Calculations on the gas-phase dissociative electron attachment e⁻ + MoMeCl5 → MoCl5⁻ + CH3 with B2GP-PLYP-D3(BJ)//ωB97X-D3(BJ) (remark: not checked against measurements) yield a thermodynamic threshold energy at 0 K of -3.37 eV.
With ωB97M-V//ωB97X-D3(BJ), we obtain for the gas-phase ion-pair formation e⁻ + AlH3(py) → AlH2(py)⁺ + H⁻ + e⁻ (py: pyridine) (remark: not checked against measurements) a thermodynamic threshold energy at 0 K of 7.82 eV.
With r2SCAN-D4//ωB97X-D3(BJ), we obtain for electron-induced heterolytic cleavage of gas-phase Pd(O$_{2}$CH) into the Pd cation and the O$_{2}$CH anion (remark: not checked against measurements) a thermodynamic threshold energy at 0 K of 8.25 eV.
With r2SCAN-D4//ωB97X-D3(BJ), we obtain for the reaction Ru(CO)$_{2}$(NH$_{3}$)(g) + e⁻ → Ru(CO)(NH$_{3}$)⁻(g) + CO⁺(g) + e⁻ (remark: not checked against measurements) a thermodynamic threshold energy at 0 K of 15.24 eV.